First-principles data

- Ag2In2Te3Se (C2), interstitial Cl: r2SCAN+rVV10, against HSE06's band edges donor depth below Ec 0.44 eV, acceptor energy level EA measured from the top of the valence band 0.51 eV, min(ET − EV, EC − ET) for the deepest defect level 0.44 eV
- monoclinic BiIn₃S₄ (Cc), Fᵢ center: a hydrogen-like model (on r2SCAN+rVV10's band mass) (remark: a hydrogen-like estimate) donor depth below Ec 0.01 eV, min(ET − EV, EC − ET) for the deepest defect level 0.01 eV
- monoclinic C₂F₆ (C2/m), Clᵢ center: r2SCAN+rVV10, against HSE06's band edges donor depth below Ec 9.70 eV, acceptor energy level EA measured from the top of the valence band 5.99 eV, min(ET − EV, EC − ET) for the deepest defect level 5.18 eV
- M-O₄TaY (C2/c), Coᵢ center: r2SCAN, against HSE06's band edges donor depth below Ec 0.95 eV, acceptor energy level EA measured from the top of the valence band 5.04 eV, min(ET − EV, EC − ET) for the deepest defect level 2.68 eV
- tetragonal AlGa₃P₄ (I4̄2m), Cr_Ga center: r2SCAN, against HSE06's band edges donor depth below Ec 1.70 eV, acceptor energy level EA measured from the top of the valence band 1.33 eV, min(ET − EV, EC − ET) for the deepest defect level 0.96 eV
- tetragonal Cd₃Te₄Zn (I4̄2m), Tl_Zn center: r2SCAN+rVV10, against HSE06's band edges donor depth below Ec 0.60 eV, min(ET − EV, EC − ET) for the deepest defect level 0.60 eV
- tetragonal BMg₃N₃ (P4/mmm), Ni_Mg center: r2SCAN, against HSE06's band edges donor depth below Ec 0.79 eV, min(ET − EV, EC − ET) for the deepest defect level 0.47 eV
- MgAs2 (I4122), Fe on As's site: r2SCAN, against HSE06's band edges donor depth below Ec 1.17 eV, acceptor energy level EA measured from the top of the valence band 1.45 eV, min(ET − EV, EC − ET) for the deepest defect level 0.32 eV, defect emission peak energy 0.81 eV, classical capture barrier 0.46 eV
- B8 MgTe, I_Te center: a hydrogen-like model (on r2SCAN+rVV10's band mass) (remark: a hydrogen-like estimate) donor depth below Ec 0.01 eV, min(ET − EV, EC − ET) for the deepest defect level 0.01 eV
- monoclinic O₃W (P2₁/c), Kᵢ center: a hydrogen-like model (on r2SCAN's band mass) (remark: a hydrogen-like estimate) donor depth below Ec 0.02 eV, min(ET − EV, EC − ET) for the deepest defect level 0.02 eV
- orthorhombic Cl₃Cs₂Li (Cmcm), Hᵢ center: r2SCAN, against HSE06's band edges donor depth below Ec 2.65 eV, min(ET − EV, EC − ET) for the deepest defect level 2.65 eV, acceptor energy level EA measured from the top of the valence band 3.88 eV, ΔE_form(H_i, q = +1) at the VBM -1.19 eV
- rhombohedral In₂MgN₂ (R3̄m), Naᵢ center: a hydrogen-like model (on r2SCAN's band mass) (remark: a hydrogen-like estimate) donor depth below Ec 0.00 eV, min(ET − EV, EC − ET) for the deepest defect level 0.00 eV